Compound & Symmetry & Case & Functional & Remark & Result \\
\hline
β-Si3N4(0001) slab with 6.0 NH2 and 6.0 NH surface sites per nm² & - & reaction N-Ta(NH2)(NMe2)3* + NH3 → N-Ta(NH2)2(NMe2)2* + HNMe2 (co-reactant's ligand exchange; following N-H* + Ta(NMe2)5 → N-Ta(NMe2)4* + HNMe2 and then N-Ta(NMe2)4* + NH3 → N-Ta(NH2)(NMe2)3* + HNMe2; the grafted Ta is bonded to one NH of the surface), simulation cell of area 1.50 nm² & rev-vdW-DF2//r²SCAN+rVV10 & not checked against measurements & reactant E_ad (negative for exothermic adsorption) -0.38 eV; net energy change from isolated reactants to isolated products 0.04 eV; reaction energy from separated reactants to separated products at the most favorable site found -0.07 eV; pre-desorption reaction energy E_rxn (vs. separated reactants) 0.07 eV; energy cost of releasing the product molecule from the surface into the gas phase -0.03 eV \\
Ir interstitial in a-MgAl2O4 & - & for q = +2, averaged over cells with only the lowest-energy site of each counted & r2SCAN & this method missed its lab check; a learned potential made the glass & d_NN of Ir 2.00 angstrom \\
Al substitution for Ta at the (11-21) TB in WC-type TaN & - & 1 solute atom per 0.66 nm² & PBEsol & not checked against measurements & solute binding energy at the most stable site relative to a substitutional site in bulk TaN, negative if bound -1.37 eV \\
monoclinic Al7BN8 & Cm, no. 8 & Cd substituting for B (Cd_B), alloy with an ordered atomic arrangement & r2SCAN & - & N_unpaired (q = 0) 1; N_unpaired (q = -1) 0.0; Cd local moment for q = 0 (PAW sphere) 0.05 Bohr magnetons \\